Calculated properties

A freestanding sheet of Ti2SiAsTe2 (#115) (layer count 3) was studied in r2SCAN-L, where its DOS near E_F (about ±0.2 eV) equals 0.348 states/eV per atom.
Within r2SCAN+rVV10, TiNbAl (#194) is found to have a DOS near E_F (about ±0.2 eV) of 0.416 states/eV per atom.
The (11-20) surface of Fe3Ga2 (R-3m) (6.1 Å film) was studied in DFT (PBEsol), where its DOS near E_F (about ±0.2 eV) equals 0.951 states/eV per atom, its spin polarisation of the electronic states near the Fermi level equals -46.75 % and its largest local spin magnetic moment μ_spin equals 2.495 Bohr magnetons.
Within HSE06 hybrid DFT, the (110) surface of Zr3RhN (Cmcm) (6.2 Å film) is found to have a DOS near E_F (about ±0.2 eV) of 0.335 states/eV per atom.
Within vdW-DF3-opt2, a (10-10)-oriented surface of MgYZn (#189) (19.3-Å-thick slab) is found to have a DOS near E_F (about ±0.2 eV) of 0.945 states/eV per atom.
Within r2SCAN meta-GGA, a (001)-oriented surface of VGa2Al8 (#2) (20.8-Å-thick slab) is found to have a DOS near E_F (about ±0.2 eV) of 0.492 states/eV per atom.
Ni4Cu3Al (I4/mmm) was studied in DFT (PBEsol), where its DOS near E_F (about ±0.2 eV) equals 0.603 states/eV per atom, its modulus of rigidity (Hill average) equals 73.55 GPa, its Hill-averaged Young's modulus equals 195.9 GPa, its C11 equals 265.6 GPa, its C12 equals 134.3 GPa and its C13 equals 180.2 GPa.
Within r2SCAN+SOC, a (010)-oriented surface of InAlPSb (#11) (9.9-Å-thick slab) is found to have a DOS near E_F (about ±0.2 eV) of 0.296 states/eV per atom.
Within rVV10, a freestanding sheet of V2CS2 (#164) (1-layer-thick film) is found to have a DOS near E_F (about ±0.2 eV) of 0.364 states/eV per atom.
A thin (111)-oriented layer of platinum (Pt) (thickness ~9 Å, Pd replacing the outermost Pt atoms) was studied in HSE06 hybrid DFT, where its DOS near E_F (about ±0.2 eV) equals 1.369 states/eV per atom.
A (100)-oriented surface of BaMgAu2Ga (#119) (8.9-Å-thick slab) was studied in r2SCAN meta-GGA (remark: doubtful), where its DOS near E_F (about ±0.2 eV) equals 0.463 states/eV per atom.
Zr4InC2S (P-6m2) was studied in r2SCAN meta-GGA, where its DOS near E_F (about ±0.2 eV) equals 0.223 states/eV per atom.
Sc6IrSb2 (#189) was studied in HSE12, where its DOS near E_F (about ±0.2 eV) equals 0.691 states/eV per atom.
Within r2SCAN+SOC, NbAu2 (P6/mmm) is found to have a DOS near E_F (about ±0.2 eV) of 0.281 states/eV per atom and a mean magnitude of the group velocity on the Fermi surface of 6.668 10⁵ m/s.
Within r2SCAN meta-GGA, a thin (11-20)-oriented layer of ScInAl (thickness ~14 Å, Cd replacing the outermost Al atoms) is found to have a DOS near E_F (about ±0.2 eV) of 0.533 states/eV per atom.
Ta5Mo (#65) was studied in r2SCAN+rVV10+SOC, where its DOS near E_F (about ±0.2 eV) equals 1.051 states/eV per atom.